DFT results

DFT-r2SCAN predicts that a neutral arsenic-site vacancy in orthorhombic GaInAsSb (space group Pmn2₁, orthorhombic) (supercell of 32 atoms) has a mean outward shift of the defect site's first shell of neighbours of -0.545 Å and a largest shift of a host atom of 2.670 Å.
DFT-r2SCAN gives a neutral indium-on-calcium antisite defect in hexagonal Al₅InCaBa₄ (space group P-6m2, hexagonal) (supercell of 44 atoms) a mean outward shift of the defect site's first shell of neighbours of 0.060 Å and a largest shift of a host atom of 0.326 Å.
DFT-r2SCAN predicts that a neutral phosphorus-on-antimony antisite defect (site 2 of 5) in monoclinic In₆PSb₅ (space group Cm, monoclinic) (supercell of 36 atoms) has a mean outward shift of the defect site's first shell of neighbours of -0.203 Å and a largest shift of a host atom of 0.226 Å.
DFT-r2SCAN gives a neutral silver-site vacancy (site 4 of 7) in orthorhombic Sn₃Ag₁₂Au (space group Amm2, orthorhombic) (supercell of 32 atoms) a mean outward shift of the defect site's first shell of neighbours of -0.040 Å and a largest shift of a host atom of 0.107 Å.
DFT-r2SCAN gives a neutral molybdenum-on-aluminum antisite defect in tetragonal AlPtMo₆ (space group P-4m2, tetragonal) (supercell of 32 atoms) a mean outward shift of the defect site's first shell of neighbours of 0.018 Å and a largest shift of a host atom of 0.043 Å.
DFT-r2SCAN predicts that a neutral germanium-on-aluminum antisite defect in trigonal Al₂Co₂Ge (space group P-3m1, trigonal) (supercell of 30 atoms) has a mean outward shift of the defect site's first shell of neighbours of 0.003 Å and a largest shift of a host atom of 0.070 Å.
DFT-r2SCAN predicts that a neutral carbon-site vacancy (next to 6 V) in trigonal Ga₂MnV₃C₂ (space group P3m1, trigonal) (supercell of 32 atoms) has a mean outward shift of the defect site's first shell of neighbours of -0.027 Å and a largest shift of a host atom of 0.044 Å.
DFT-r2SCAN predicts that a neutral Ru-on-La antisite (3-fold site) in CaLa2Ru (space group C2/m) (24-atom cell) has a mean outward shift of the defect site's first shell of neighbours of 0.276 Å and a largest shift of a host atom of 0.516 Å.
DFT-r2SCAN gives a neutral Pd vacancy (site 2 of 5) in ZrPd14Bi (space group P4/mmm) (32-atom cell) a mean outward shift of the defect site's first shell of neighbours of -0.015 Å and a largest shift of a host atom of 0.037 Å.
DFT-r2SCAN gives a neutral selenium-on-tellurium antisite defect in rhombohedral Ge₄S₂SeTe (space group R3m, rhombohedral) (supercell of 32 atoms) a mean outward shift of the defect site's first shell of neighbours of -0.054 Å and a largest shift of a host atom of 0.092 Å.
DFT-r2SCAN predicts that a neutral aluminum-site vacancy (next to 3 As and 1 P) in orthorhombic Al₂PAs (space group Pca2₁, orthorhombic) (supercell of 32 atoms) has a mean outward shift of the defect site's first shell of neighbours of -0.170 Å and a largest shift of a host atom of 0.599 Å.
DFT-r2SCAN gives a neutral arsenic-site vacancy in cubic Ga₄AsBi₃ (space group P-43m, cubic) (supercell of 32 atoms) a mean outward shift of the defect site's first shell of neighbours of -0.732 Å and a largest shift of a host atom of 0.732 Å.
DFT-r2SCAN gives a neutral indium-site vacancy (8-fold site) in trigonal GaIn₂Mg₇ (space group P3m1, trigonal) (supercell of 40 atoms) a mean outward shift of the defect site's first shell of neighbours of -0.002 Å and a largest shift of a host atom of 0.206 Å.
DFT-PBEsol gives a neutral lanthanum-site vacancy in orthorhombic CuPt₄La₂Si₃ (space group C222, orthorhombic) (supercell of 40 atoms) a mean outward shift of the defect site's first shell of neighbours of -0.021 Å and a largest shift of a host atom of 0.089 Å.
DFT-r2SCAN predicts that a neutral vanadium-on-tantalum antisite defect (14-fold site) in hexagonal V₃Ta₄ (space group P6/mmm, hexagonal) (supercell of 28 atoms) has a mean outward shift of the defect site's first shell of neighbours of -0.022 Å and a largest shift of a host atom of 0.071 Å.
DFT-r2SCAN predicts that a neutral platinum-on-gallium antisite defect (site 2 of 3) in tetragonal Ga₄Zn₃PtCa₂ (space group P-4m2, tetragonal) (supercell of 30 atoms) has a mean outward shift of the defect site's first shell of neighbours of -0.038 Å and a largest shift of a host atom of 0.121 Å.
DFT-r2SCAN gives a neutral aluminum-on-chromium antisite defect in tetragonal Al₂CuCr (space group P4/mmm, tetragonal) (supercell of 32 atoms) a mean outward shift of the defect site's first shell of neighbours of 0.019 Å and a largest shift of a host atom of 0.045 Å.
DFT-r2SCAN predicts that a neutral oxygen-site vacancy (site 5 of 5) in gamma-lead tetragermanate (supercell of 28 atoms) has a mean outward shift of the defect site's first shell of neighbours of -0.265 Å and a largest shift of a host atom of 0.269 Å.
DFT-r2SCAN predicts that a neutral Rh vacancy in MgRh2NiC (space group P4/mmm) (30-atom cell) has a mean outward shift of the defect site's first shell of neighbours of -0.091 Å and a largest shift of a host atom of 0.156 Å.
DFT-r2SCAN predicts that a neutral zirconium-on-hafnium antisite defect in tetragonal Zr₂HfSc (space group P4/mmm, tetragonal) (supercell of 32 atoms) has a mean outward shift of the defect site's first shell of neighbours of 0.013 Å and a largest shift of a host atom of 0.015 Å.
DFT-r2SCAN predicts that a neutral N-on-C antisite (site 1 of 2) in Ti2CN (space group P-1) (24-atom cell) has a mean outward shift of the defect site's first shell of neighbours of 0.009 Å and a largest shift of a host atom of 0.022 Å.
DFT-r2SCAN gives a neutral Ta vacancy in TiTaFeCo (space group F-43m) (32-atom cell) (remark: doubtful) a mean outward shift of the defect site's first shell of neighbours of 0.094 Å and a largest shift of a host atom of 0.131 Å.
DFT-r2SCAN gives a neutral bismuth-site vacancy in trigonal Bi₂Ca₃Sb (space group P-31m, trigonal) (supercell of 36 atoms) a mean outward shift of the defect site's first shell of neighbours of 0.084 Å and a largest shift of a host atom of 0.155 Å.
DFT-r2SCAN gives a neutral Pt vacancy in TaRu2Pt (space group P4/mmm) (32-atom cell) a mean outward shift of the defect site's first shell of neighbours of -0.039 Å and a largest shift of a host atom of 0.051 Å.